* electron-induced loss of a singly charged hydrogen cation from gas-phase GaH$_{2}$(AsH$_{3}$) leaving neutral GaH(AsH$_{3}$) and 2 free electrons: B2GP-PLYP-D3(BJ)//ωB97X-D3(BJ) (remark: not checked against measurements) thermochemical threshold energy at 0 K 15.38 eV
* Ca/Si co-doped rocksalt AlN with 4.17% Ca and 4.17% Si on the cation sites, stress-free, one quasi-random Al44Ca2Si2N48 cell: r2SCAN+rVV10 (remark: not checked against measurements) lattice constant a 4.068 Å
* diamond-cubic germanium in Fd-3m, no. 227, substitutional Hg atom, net spin 1 μB at charge -1 and 0 μB at charge -2: r2SCAN (remark: depends on the cell's size; such energies were too low in their lab check) vertical emission energy if radiative (electron capture at charge -1) 0.16 eV, vertical photoionization energy (electron release from charge -2) 0.21 eV, vertical emission energy if radiative (hole capture at charge -2) 0.23 eV, vertical photoionization energy (hole release from charge -1) 0.29 eV
* amorphous ZrO$_{2}$ film on amorphous Al$_{2}$O$_{3}$, O vacancy (charge 0; 0.6 Å into the amorphous ZrO2 from the interface; nearest its centre are Al at 1.8 Å, Zr at 2.0 Å and Zr at 2.2 Å) in a stack: PBEsol on HSE06 geometries (remark: atoms' shifts narrowly missed their lab check; one small model of the interface) initial-state O 1s binding-energy shift caused by the defect (mean over 2 atoms 3.7 Å from the defect's centre) 0.02 eV, initial-state Al 2p binding-energy shift caused by the defect (one atom 3.9 Å from the defect's centre) 0.07 eV
* β-gallium(III) oxide, complex of a H interstitial defect and a missing O atom, on the O site with 3 Ga neighbours at a mean 1.91 Å, net spin 1 μB at charge +2 and 0 μB at charge +1, in a metastable form at charge +1: DD-r2SCAN (remark: one charge is never the lowest (negative U); the pair isn't bound at some charges) mass-weighted displacement ΔQ between the charge states (+2/+1) 3.72 amu^½ Å, largest displacement of an atom between the charge states (+2/+1) 0.32 Å
* substrate-free 1L h-BN with one adsorbed Ti atom: rev-vdW-DF2 (remark: not checked against measurements) formation energy when neutral (from hcp Ti) 4.44 eV
* bare W(110), HfCl4 adsorbed on a full inhibitor layer of 1,3-diisopropylimidazol-2-ylidene (bound by IiPr → C9H15N2* + ½ H2; 1.3 per nm²), 1.48 nm² cell: optB88-vdW//r2SCAN+rVV10 (remark: not checked against measurements) molecular adsorption energy (negative if bound) -2.15 eV
* 3R-molybdenum disulphide, Ge-on-S substitution, on the 3a site with 3 Mo neighbours at a mean 2.40 Å: r2SCAN+rVV10 with HSE06 band edges highest stable charge 0.00 e, lowest stable charge -2 e
* Be-Ge co-doped wurtzite AlN with 12.5% Be and 12.5% Ge on the cation sites, stress-free, one quasi-random Al36Be6Ge6N48 cell: r2SCAN+rVV10 mean Bader charge of Al 2.50 e, mean Bader charge of Ge 2.08 e, mean Bader charge of Be 1.73 e, mean Bader charge of N -2.35 e
* amorphous-phase In$_{2}$O$_{3}$, In atom (bonded to 5 O; 3.99 Å from the defect) at an O vacancy holding one H (charge -1; as H on metal; the missing O was bonded to 3 In; nearest metals In at 1.4 Å, In at 1.9 Å, In at 2.3 Å, In at 3.1 Å and In at 3.8 Å): r2SCAN (remark: such values missed their lab check, which had only other elements; a learned potential made the glass; metals trap two of the electrons, and in HSE06 such forms are almost never as stable as charge +1) quadrupole coupling C_Q of ¹¹⁵In 315 MHz, field-gradient asymmetry η 0.07
* amorphous InZnO_x (In/Zn = 1/2), O atom (bonded to 2 In and 1 Zn; to 3 In and 1 Zn without the defect; 2.12 Å from the defect) at an O vacancy (charge +2; the missing O was bonded to 3 In and 2 Zn; nearest metals Zn at 2.2 Å, In at 2.4 Å, In at 2.4 Å, Zn at 2.4 Å and In at 2.6 Å): LAK on r2SCAN geometries (remark: such values missed their lab check; a learned potential made the glass) quadrupole coupling C_Q of ¹⁷O 4.11 MHz
* CaAuBi in F-43m: PBEsol + Boltzmann transport with electron-phonon scattering (remark: the same calculation in r2SCAN missed its lab check; without dispersion, so weakly bound layers or chains may lie too far apart) phonon-limited resistivity at 295 K 23.0 μΩ cm, electron mean free path at 295 K, as ρλ over the phonon-limited resistivity 30.2 nm
* aqueous cleavage of the Sn-O bond of Sn(OH)3-OGa(OH)2(H2O) (a cluster model of an oxide of In, Ga, Zn or Sn, such as IGZO or ITO) by H3PO4, 3 further explicit waters, etchant at 1 mol/L, a path on which the metal first binds the new group: ωB97M-V/SMD//B3LYP-D4 (remark: this method missed its lab check; includes the metal's uptake of water; the metal may hold too few waters; forms with a further bridge, which can be much lower, were left out) Gibbs energy of the third intermediate relative to the separated reactants (with the bond whole and a new group other than water on the metal, 25 °C) -84.6 kJ/mol, Gibbs energy of the product complex relative to the separated reactants (25 °C) -34.9 kJ/mol
* Fe–Xe pair (neutral atoms, isolated), lowest electronic state found: scalar-relativistic r2SCAN highest occupied orbital energy (0.3 Å apart) -3.64 eV, highest occupied orbital energy (0.35 Å apart) -5.06 eV, highest occupied orbital energy (0.4 Å apart) -5.53 eV, highest occupied orbital energy (0.45 Å apart) -6.66 eV, highest occupied orbital energy (0.5 Å apart) -6.61 eV, highest occupied orbital energy (0.6 Å apart) -6.27 eV
* cadmium sulphide in P6$_{3}$mc, no. 186, γ-line for a rigid shift of 1/3[2-1-10] on the (0001) plane, in the shuffle set: LDA on r2SCAN geometries (remark: not checked against measurements) unstable stacking fault energy (relaxed only along the normal) 566 mJ/m²
* the gas-phase dissociative ionization e⁻ + TaF4(OiPr) → TaF4 + OiPr⁺ (rearranged) + 2 e⁻: PBE0-D3(BJ)//ωB97X-D3(BJ) (remark: not checked against measurements) thermochemical threshold energy at 0 K 10.25 eV